First-principles data

amorphous SiO₂ with 4.1 OH per 100 Å² of surface, tricarbonyl(trimethylenemethane)ruthenium adsorbed on a full inhibitor layer of trimethoxy(propyl)silane (bound by Si(nPr)(OMe)3 + H* → SiC5H13O2* + CH4O; 2.8 per nm²), cell footprint 1.45 nm² by transition-state theory on optB88-vdW//r2SCAN+rVV10 (remark: not checked against measurements; one patch of a glass that a learned potential made; the slab has a lower form; with estimated vibrations) → log10 of the molecular desorption rate constant in s⁻¹ at 150 °C 11.5, log10 of the molecular desorption rate constant in s⁻¹ at 250 °C 12.7